Simulation summary

[transition-state theory on rev-vdW-DF2//r2SCAN+rVV10] a-HfO2 slab with 6.7 surface OH per nm², reaction HfCl4 → HfCl3* + Cl* at a full inhibitor layer of HCOOH (bound by HCOOH + OH* → CHO2* + H2O; 6.7 per nm²), at a gas pressure of 10 Pa, in a 1.19 nm² simulation cell (remark: not checked against measurements; from a constrained structure, not a true saddle; one patch of a glass that a learned potential made; other bonds change too; with estimated vibrations): log10(k/s⁻¹) from the adsorbed state at 250 °C = -6.8